Calculated properties

tetragonal HfPt (P4/nmm, tetragonal); MACE-MPA-0 (machine-learned potential); lowest optical phonon at the zone centre (negative if imaginary): 64.42 cm⁻¹
orthorhombic GaO (Immm, orthorhombic); DFT-PBEsol; volume: 13.4 Å³ per atom